First-principles data

| crystal | space group | system | theory | remark | substitution energy [eV] |
|---|---|---|---|---|---|
| Hf4CoBi2 | C2/c | Ir substituting for Co, 1 in 4 | vdW-DF2 | doubtful: it includes the strain energy of another functional's geometry | -1.0 |
| rhombohedral hafnium niobium oxide (HfNb₃O₆) | #148 | substitutional As on the O site (AsO) (3-fold site), 1 of 24 replaced | r²SCAN | doubtful: two programs disagree under PBEsol | 6.9 |
| rhombohedral SrCa₂Pt₉ intermetallic | #166 | substitutional Zr on the Sr site (ZrSr), 1 of 4 replaced | MACE-MPA-0 (machine-learned potential) | - | 0.6 |
| orthorhombic titanium platinum silicide (TiPtSi) | #62 | substitutional Zr on the Ti site (ZrTi), 1 of 8 replaced | PET-MAD-S 1.6 (machine-learned potential) | - | -0.4 |